Within DFT-PBEsol, Ca2Ir2Ga (space group Immm) is found to have an electronic density of states near the Fermi level (within about 0.4 eV) of 0.487 states/eV per atom. Within DFT (LDA), the (110) facet of SnTe₃ (space group P4/mmm) (film thickness 9.4 Å) is found to have a WF of 4.60 eV. BaInAs (space group Pnma) was studied in PET-OMat-S (machine-learned potential), where its bulk modulus B0 equals 33 GPa. Within rVV10, Zr₂TiSe₃Te₃ (space group Cm) is found to have an electronic density of states near the Fermi level (within about 0.2 eV) of 0.272 states/eV per atom, a Hill-averaged shear modulus GH of 18.52 GPa, a Hill Young's modulus EH of 46.39 GPa and a Poisson's ratio (Voigt–Reuss–Hill average) of 0.252.